Q: What does r2SCAN ΔSCF on r2SCAN+rVV10 geometries give for an O atom (bonded to C; O-C 1.15 Å; one of 3 alike) of intact adsorbed W(CO)6 on O-covered Mo(110) (0.50 ML, threefold sites, 2×1) (surface coverage 0.89 nm⁻²) (remark: its lab check passed, but had no case like this; at best metastable, as a reacted form is lower; a charge-transfer final state, so the main line may lie higher)?
A: The binding energy E_b of the oxygen 1s level with respect to the Fermi energy after calibration to one experimental line is 532.39 eV.

Task: estimate the rev-vdW-DF2//r2SCAN+rVV10 result for the reaction O-H* + Mo(NtBu)2(NMe2)2 → O-Mo(NtBu)2(NMe2)* + HNMe2 (Mo(NtBu)2(NMe2)2 = bis(tert-butylimido)bis(dimethylamido)molybdenum) at a full inhibitor layer of acetylacetone (enol) (bound by Hacac + OH* → C5H7O2* + H2O; 3.6 per nm²) on amorphous Al₂O₃ with 7.2 OH per 100 Å² of surface (1.11 nm² supercell) (remark: not checked against measurements; a surface atom is drawn up, over an unknown barrier; an unconfirmed saddle; crowded by its periodic images; one patch of a glass that a learned potential made; the slab has a lower form).
Answer: energy barrier with respect to the adsorbed state 1.68 eV

Task: estimate the DFT-r2SCAN result for a boron–boron defect pair (B(Si)–B(Si)) in 4H-SiC (4H polytype, 0 charge state, Si site with 4 C neighbors at 1.89–1.90 Å).
Answer: Bader effective charge of an individual C atom at a distance of 4.0 Å from the defect center -2.71 e, Bader effective charge of an individual Si atom at a distance of 4.4 Å from the defect center 2.69 e and Bader effective charge of an individual C atom at a distance of 6.1 Å from the defect center -2.69 e

Task: estimate the CCSD(T)//ωB97X-D3(BJ) result for gaseous ZrCl (name: zirconium monochloride) (remark: not checked against measurements; a ground state's spin is unsure).
Answer: adiabatic ionization energy 6.48 eV, electron affinity (vertical) 1.26 eV and adiabatic EA 1.30 eV

Task: estimate the DFT-HSE06 result for O vacancy with added N near the amorphous Al₂O₃/amorphous InGaZnO₄ interface (1.2 angstroms inside the Al₂O₃ (amorphous) from interface 1) (remark: one site in one model; includes a wider rearrangement of the stack; a lower structure may be missing; an unsure charge correction; not checked against measurements).
Answer: binding energy with respect to atomic N (positive = exothermic binding) at E_F = E_V of amorphous InGaZnO₄ 4.38 eV

Task: estimate the PBE0-D3(BJ) result for the gas-phase reaction AsHMe2 → AsMe2 + H.
Answer: interatomic distance from arsenic to the hydrogen atom of the leaving ligand in the reactant 1.523 Å, overall Wiberg-Mayer bond order between the leaving ligand and the rest of the complex 0.97, compliance-based force constant of the bond that breaks 274 N/m, Bader fragment charge of the leaving ligand before dissociation -0.30 e and vertical bond dissociation energy, electronic energy only 312 kJ mol⁻¹

Task: estimate the B2GP-PLYP-D3(BJ)//ωB97X-D3(BJ) result for the gas-phase ion-pair formation e⁻ + TaO2Cl → TaO2⁺ + Cl⁻ + e⁻ (remark: not checked against measurements).
Answer: E_th (thermochemical, 0 K) 9.61 eV

Task: estimate the ωB97M-V//ωB97X-D3(BJ) result for the gas-phase EI fragmentation pathway ScCl₃ + e⁻ → ScCl₂ + Cl⁺ + 2e⁻ (remark: not checked against measurements).
Answer: E_th (thermochemical, 0 K) 18.08 eV

Task: estimate the rev-vdW-DF2 result for the band of the antisymmetric C-H stretch of CH3 bonded to Si (2 modes per cell) at the reacting site after the step O-H* + SiMe2(NMe2)2 → O-SiMe(NMe2)2* + CH4 on SiO₂ (amorphous, surface OH: 4.1 nm⁻²) (cell area 1.5 nm²) (remark: one small patch, and a learned potential made the glass; the product may have lower forms).
Answer: average length of the bonds undergoing the stretching vibration 1.102 Å

Task: estimate the ωB97M-V//ωB97X-D3(BJ) result for gaseous Rh(N2)⁻ (anion of: (dinitrogen)rhodium).
Answer: spin multiplicity of the lowest electronic state 1

Task: estimate the LC-ωPBE-D3(BJ)/SMD//B3LYP-D4 result for the aqueous cleavage of the Ge-H bond of GeH(GeH3)2-H (a cluster model of germanium) by HO2⁻ (keeping its O-O bond) (reactants plus 3 explicit H2O, etchant conc. 1 M, direct non-adduct route) (remark: this method missed its lab check; the change with temperature is unreliable; ωB97M-V's barriers for Ge and SiGe are far above those from measured etch rates).
Answer: decadic logarithm of the Eyring–Polanyi rate per bond in s⁻¹ at 80 °C with etchant at 1 mol dm⁻³ -8.9

Q: What does HSE06 on r2SCAN geometries give for 30° Shockley partials in GaP (space group F4̄3m, No. 216) (Burgers vector 1/6⟨112⟩, line along ⟨110⟩, glide plane (111), core structure: glide set, with its core atoms paired along the line, dipole array with cores 19 Å apart) (remark: this method missed its lab check)?
A: The highest occupied level relative to the bulk VBM, over both cores (bulk band gap 2.23 eV) is 0.36 eV and the lowest unoccupied level relative to the bulk VBM (over both cores, bulk band gap 2.23 eV) is 1.96 eV.

Q: What does B2GP-PLYP-D3(BJ)//ωB97X-D3(BJ) give for the gas-phase dissociative ionization e⁻ + InMe2(CH2tBu) → InMe2⁺ + CH2tBu + 2 e⁻ (remark: not checked against measurements)?
A: The E_th (thermochemical, 0 K) is 8.37 eV.

Q: What does r2SCAN-D4//ωB97X-D3(BJ) give for gaseous SnH2(PMe3) (name: dihydrido(trimethylphosphine)tin) (remark: not checked against measurements)?
A: The VIE is 7.29 eV, the adiabatic ionization energy is 6.72 eV, the adiabatic EA (anion relaxes to weakly associated fragments) is 0.31 eV and the vertical photodetachment energy of the anion (loosely associated fragments) is 1.58 eV.

Q: What does HSE06 on r2SCAN+rVV10 geometries give for Hf₀.₅Zr₀.₅O₂ (monoclinic, P21/c) (film constrained in plane to the (001) net of the polar phase, biaxially strained by +2%, own lowest-energy orientation, alloy modeled by one Hf₁₆Zr₁₆O₆₄ SQS) (remark: not checked against measurements)?
A: The relative energy with respect to the ferroelectric Pca2_1 film is -97.8 meV per formula unit.

Q: What does DFT-r2SCAN give for an O atom (neighbours In at 2.12 Å (which has 5 O), Zn at 2.15 Å (4 O), In at 2.17 Å (6 O), In at 2.29 Å (6 O)) in amorphous In-Ga-Zn oxide (In:Ga:Zn = 3:1:2) (defect-free, quenched sample 6) (remark: not checked against measurements; a learned potential made the glass)?
A: The initial-state O 1s core-level binding energy shift relative to the O average in the defect-free film is 0.11 eV.